Computed values

Ti:HfO2 in the antipolar Pbca phase, 12.5 cation% Ti, epitaxially strained to the (111) plane of the polar phase at 0% biaxial strain, in its own lowest-energy orientation, single Hf28Ti4O64 SQS / DFT (r2SCAN) (remark: not checked against measurements) / shortest pseudocubic lattice parameter: 4.974 Å / intermediate-length cell edge in the pseudocubic setting: 5.034 Å / long-axis lattice parameter of the pseudocubic cell: 5.214 Å
regular Sn-Al bond with added 2 H near the interface of amorphous Al2O3 on SnO(001), 0.7 angstroms inside the SnO from interface 1 / HSE06+D3(BJ) (remark: one site in one model; the passivant doesn't stay bonded at the defect; the defect moves or rebonds away from this site) / net spin magnetic moment in charge state +2: 0.00 μB
decomposition of surface-bound RhCl(CO)2 to surface-bound Rh(CO)2 and Cl on Rh(111) with 11.9 coadsorbed Al atoms per nm², slab cell with a surface area of 1.01 nm² / r²SCAN+rVV10//rev-vdW-DF2 (remark: the same calculation in rev-vdW-DF2 missed its lab check on clean surfaces' barriers; the search may have missed a lower arrangement of the layer; the slab's lower magnetic state isn't used) / transition-state energy referenced to the vapour-phase reactant: -4.39 eV / coverage-induced shift of the transition-state energy from its clean-surface value, both relative to the gas phase: -0.51 eV
normal-density amorphous SiO2 generated by bond switching, reaction Si-O + HBr → Si-Br + H-O of one molecule with one Si-O bond, for cleavage of one 1.64 Å bond selected for a low transition-state energy, where the attacked Si has 4 O neighbors and the departing O has 2 Si neighbors, with an Si–O–Si angle of 113° / PBE0-D3(BJ) on r²SCAN+rVV10 geometries (remark: the same calculation in r2SCAN+rVV10 missed its lab check on reaction energies; the glass is a bond-switching model) / ΔEr with respect to the isolated gas molecule and the empty glass host (exothermic if < 0): 0.45 eV
In-Ga-O in the amorphous phase (In:Ga at. ratio 3:1), O atom (neighbours Ga at 1.85 Å (which has 4 O), In at 2.08 Å (6 O), In at 2.16 Å (6 O)), non-defective cell, melt-quench realization 6, spectrum broadened by 1 eV, photon energies calibrated using the experimental ZnO peak / LAK with a full core hole on r²SCAN geometries (remark: such values missed their lab check; a learned potential made the glass) / O K-edge absorption onset at a cross section of 0.25 Mb: 531.97 eV / center of gravity of the O K-edge absorption from 528 to 548 eV: 538.40 eV / O K-edge XANES peak energy (peak 1 of 2): 533.7 eV / O K-edge absorption peak energy (2nd of 2 peaks): 537.7 eV
clean rutile TiO2(110), ordered monolayer of the phosphonic acid C2H7O3P (R-PO(OH)2 → RPO3H* + H*, R = ethyl, H* on a surface anion), molecules packed at 3.49 per nm², 2 to a cell / r²SCAN+rVV10 on rev-vdW-DF2 geometries (remark: not checked against measurements; sensitive to the slab's thickness; protons moved, so the layer isn't quite the equation's product) / reaction energy per molecule relative to the uncoated surface and gas-phase molecules (negative = favorable): -2.71 eV
Si(001)–Si4O5N2 interface, N atom (bonded to 3 Si at 1.74 to 1.85 Å; 3.0 Å from the defect's centre; 2.0 Å into the amorphous Si4O5N2 from the interface) at an N vacancy (charge +1; 1.6 Å into the amorphous Si4O5N2 from the interface) in a stack / r²SCAN ΔSCF on HSE06 geometries (remark: atoms' shifts narrowly missed their lab check; one small model of the interface) / N 1s binding energy shift with respect to the same atom without the defect: 0.21 eV
clean monoclinic ZrO2(-111) slab, surface Zr atom (bonded to 6 O, and to Cl of the adsorbate; 1.4 Å below the adsorbate-free surface's top heavy atom; one of 3 alike) beside intact adsorbed Si2Cl6, adsorbed at an areal density of 0.75/nm² / r²SCAN ΔSCF on r²SCAN+rVV10 geometries (remark: its lab check passed, but had no case like this; its calibration, in a metal, may not carry over; at best metastable, as a reacted form is lower; less sure for a transition metal in a compound) / BE(Zr 3d5/2) relative to E_vac of the surface prior to adsorption (single-line experimental calibration): 186.80 eV
single Ir-for-Mo substitution 1.5 Å under the terminating Si plane of Mo3Si(110) / rev-vdW-DF2 / height h of Ir above the top atoms of the bare surface: -1.61 Å / Δr(Ir) relative to the lattice site: 0.08 Å / nearest Ir–Mo separation: 2.50 Å / nearest Ir–Si separation: 2.67 Å / Ir Bader charge: -1.05 e / maximum host-atom displacement Δr_max: 0.07 Å
adsorbate-free monoclinic HfO2(-111), one impact of a neutral 25 eV O atom, 0° incidence, aim 0.1 Å from the highest Hf atom, line of flight 1.69 Å from O at 0 Å and 0.10 Å from Hf at −0.9 Å relative to the top, T_slab = 0 K, at F_max on the projectile / PBEsol on r²SCAN geometries (remark: not checked against measurements; one trajectory, not a mean) / potential energy referenced to the undisturbed surface and a distant projectile: 21.32 eV
Cl2 adsorbed on bare bixbyite-structured In2O3(111), molecular adsorbate, areal density 0.56 nm⁻² / r²SCAN+rVV10 (remark: at best metastable, as a reacted form is lower in r2SCAN+rVV10) / distortion energy of the surface on adsorption: 0.05 eV / distortion energy of the adsorbate, E_dist,ads: 0.05 eV / adsorbate-surface interaction energy E_int at the adsorbed geometry: -0.77 eV / dispersion component of the adsorption energy from the nonlocal correlation functional: -0.24 eV / ΔZPE of adsorption: 0.02 eV / maximum harmonic frequency of the adsorbate: 412 cm⁻¹
Si3N4/Al0.25Ga0.75N structure with polar interfaces, Ga atom (bonded to 3 N at 1.94 to 1.98 Å; 1.9 Å from the defect's centre; 4.0 Å into the Al0.25Ga0.75N from the interface at the N face (000-1) of Al0.25Ga0.75N) at an N vacancy (charge +1; 3.3 Å into the Al0.25Ga0.75N from the interface at the N face (000-1) of Al0.25Ga0.75N) in a stack / HSE06 ΔSCF (remark: atoms' shifts narrowly missed their lab check; one small model of the interface) / Ga 2p binding energy shift with respect to the same atom without the defect: 0.45 eV
gaseous W(O)Et4, name: tetraethyloxotungsten / r²SCAN-D4//ωB97X-D3(BJ) (remark: not checked against measurements) / vertical ionisation energy (VIE): 8.07 eV / ionization energy (adiabatic, cation rearranged): 7.01 eV / vertical electron affinity (VEA): 0.47 eV / adiabatic electron affinity: 1.56 eV / anion VDE: 1.89 eV
clean rutile SnO2(110), ordered monolayer of the amine C18H39N (R-NH2 → RNH2*, R = octadecyl), molecules packed at 2.33 per nm², 1 to a cell / BEEF-vdW on rev-vdW-DF2 geometries (remark: not checked against measurements; sensitive to the slab's thickness) / reaction energy per molecule relative to the uncoated surface and gas-phase molecules (negative = favorable): -2.72 eV
S-decorated V_O near the interface between the (100) face of orthorhombic Hf0.5Zr0.5O2 and amorphous SiO2, d = 0.7 Å from interface 1, in the o-Hf0.5Zr0.5O2 region / DFT (r2SCAN) (remark: one site in one model; a metastable level in HSE06; the defect moves or rebonds away from this site; includes a wider rearrangement of the stack; the same calculation in HSE06 missed its lab check) / E(+6/+5) − Ev, orthorhombic Hf0.5Zr0.5O2: 2.33 eV / E(+5/+4) − Ev, orthorhombic Hf0.5Zr0.5O2: 0.49 eV
thermal-mode ALD of CoSi2, step 1 Co2(CO)8, step 2 SiCl4, step 3 H2, on the Si-terminated CoSi2(111) growth surface, doses: 10 Pa for 2 s then 100 Pa for 10 s then 100 Pa for 10 s, with 5 s purges / a mean-field microkinetic model on rev-vdW-DF2 (worse than guessing on published processes) (remark: this model missed its lab check; growth from the precursor alone may be false; the model has no sink for the precursor's carbon, so any that stays limits growth; unlimited, CVD-like growth from an endless supply of gas, off the film's composition, with solid C favoured) / net Co deposition per ALD cycle at 300 °C: 0.80 atoms/nm² / net Co deposition per ALD cycle at 400 °C: 65 atoms/nm²